DFT results

[r²SCAN] CuAu-ordered GaAlAs2 in P-4m2, Sn on Ga's site, an ordered alloy (remark: this charge state isn't settled): distance from the Sn atom to its nearest neighbour, As (charge 0) = 2.66 Å, displacement of the Sn atom from the lattice site (charge 0) = 0.10 Å